Computed values

Q: What does rMS-RPBEl give for ordered ZrTe2.5S0.5 (space group Pm, No. 6)?
A: The electronic density of states near the Fermi level (within about 0.4 eV) is 0.200 states/eV per atom.

Task: estimate the GGA-PBEsol result for NiAl6 (space group R-3, No. 148).
Answer: electronic density of states near the Fermi level (within about 0.4 eV) 0.393 states/eV per atom